Task: estimate the optB88-vdW//rev-vdW-DF2 result for RhCp(CO) adsorbed on Rh(211) (remark: the same calculation in rev-vdW-DF2 missed its lab check; some starts fell apart, so it may be short-lived).
Answer: energy of formation from Rh(s), CH4(g), H2O(g) and H2(g) 4.49 eV

Q: What does ωB97M-V//ωB97X-D3(BJ) give for gaseous (SiMe2OMe)2O (name: 1,3-dimethoxytetramethyldisiloxane) (remark: the ion is at best metastable)?
A: The proportion of O 2p character in the extra electron's orbital at the fragmented anion geometry is 74 %, the proportion of C 2p character in the extra electron's orbital at the fragmented anion geometry is 18 % and the RMS radius of the excess-electron orbital in the fragmented anion is 1.6 angstrom.

Q: What does scalar-relativistic MP2 give for a single gas-phase pair of neutral F and W atoms (lowest electronic state found, spin-unrestricted) (remark: unlike r2SCAN's)?
A: The excess of α over β electrons at an interatomic distance of 1.6 Å is 3.

Task: estimate the RPBE-D3//r²SCAN+rVV10 result for atomic Cl adsorbed on bare bixbyite In2O3(111) (coverage 0.56 per nm²) (remark: not checked against measurements).
Answer: adsorption energy (negative if bound) -1.69 eV and E(adsorbate/surface) − E(surface) − ½E(Cl2) -0.39 eV

Q: What does PBE0-D3(BJ)//ωB97X-D3(BJ) give for the gas-phase dissociative electron attachment e⁻ + EtPO3H2 → PO(OH)2⁻ + C2H5 (parent molecule: ethylphosphonic acid) (remark: not checked against measurements)?
A: The 0 K thermochemical threshold energy is 1.51 eV.

Q: What does r²SCAN+rVV10 give for the reaction Hf(OiPr)* + iPrOH(g) → Hf(OiPr)2* + H* (on O) at a top Hf atom (originally bonded to 6 O) on HfO2(-111) (monoclinic phase, bare surface) (1.31 nm² cell) (remark: not checked against measurements)?
A: The ΔE_uptake of the ligand is -1.77 eV.

Q: What does r²SCAN+rVV10//rev-vdW-DF2 give for the reaction Ru(EtCp)2* + O* → Ru(cyclo[C(CHCH3)CHCHCHCH])(EtCp)* + OH* on Ru(10-11) (remark: the same calculation in rev-vdW-DF2 missed its lab check; a lower path, on which other bonds change too, may exist; the barrier may be too low, as DFT didn't follow the whole path)?
A: The reaction barrier referenced to the separately adsorbed reactants is 1.59 eV.

Task: estimate the rev-vdW-DF2//r²SCAN+rVV10 result for the etch step *NbOCl2 + *Cl → NbOCl3(g) (the Nb is an adatom, and takes Cl from the terrace) on Nb(110) bearing 0.8 terrace Cl per nm² (1.23 nm² cell) (remark: not checked against measurements; a higher saddle may lie on the way).
Answer: Ea 0.51 eV, transition-state energy relative to the adsorbed products 0.20 eV and overall activation barrier including product desorption (maximum energy increase from any state to a subsequent one) 5.04 eV

Task: estimate the one-shot HSE06 on r²SCAN+rVV10 orbitals and geometries result for a free-standing (010) film of 8 cation layers cut from polar orthorhombic (Pca21) ZrO2 (polar axis c, with 2 H2O taken up on each face per 27 Å² cell) (remark: not checked against measurements).
Answer: energy with respect to the bulk monoclinic (P21/c) phase and isolated H2O at 0 K 51.6 meV per cation and bulk energy difference ΔE, parent phase minus monoclinic (P21/c) phase 62.4 meV per cation

Task: estimate the HSE06 on r²SCAN geometries result for an O atom (bonded to 2 In and 1 Zn at 1.94 to 2.11 Å) in amorphous InGaZnO4 of low density (4.75 g/cm³) (defect-free, quenched sample 3) (remark: such values missed their lab check; a learned potential made the glass; the sign means little, as η is near 1).
Answer: NQCC C_Q for ¹⁷O -5.39 MHz

Q: What does r²SCAN+rVV10 give for adsorbed CF2 on Si(111):H with every surface Si site bearing one H (coverage 0.87 per nm², intact) (remark: at best metastable, as a reacted form is lower in r2SCAN+rVV10)?
A: The adsorbate charge state from Bader charge analysis (net charge, electron gain negative) is -0.02 e and the adsorption-induced vacuum level shift is -0.11 eV.

Task: estimate the LAK on r²SCAN geometries result for an In atom (neighbours O at 2.05, 2.08, 2.14 and 2.28 Å; nearest metal Ga at 2.87 Å; 5.02 Å from the defect) at an O vacancy holding one H (charge 0; as H on metal; the missing O was bonded to 2 Ga and 1 Zn; nearest metals Ga at 1.9 Å, Zn at 1.9 Å, Ga at 2.5 Å, Ga at 3.2 Å and In at 3.4 Å) in amorphous In-Ga-Zn-O (In:Ga:Zn = 1:3:2) (remark: a learned potential made the glass; this form is never the stable one in HSE06).
Answer: s-orbital spin population in the atom's PAW sphere 0.066 electrons, p-orbital spin population in the atom's PAW sphere 0.045 electrons and nd↑ − nd↓ in the atom's PAW sphere 0.014 electrons